r2SCAN meta-GGA predicts that amorphous TaC with one Ta atom replaced by In (averaged over the different sites) (remark: not checked against measurements; a learned potential made the glass; other atoms move most in some hops; some hops don't start from their lowest state; only 2 sites gave a value; sites were chosen for an easy hop of the host's atom) has a barrier to hop into a neighbouring Ta vacancy of 0.53 eV.

PBEsol on r2SCAN geometries predicts that amorphous TaB2 with one Ta atom replaced by Bi (averaged over the different sites) (remark: not checked against measurements; a learned potential made the glass; other atoms move most in some hops; only 2 sites gave a value; sites were chosen for an easy hop of the host's atom) has a barrier to hop into a neighbouring Ta vacancy of 1.00 eV.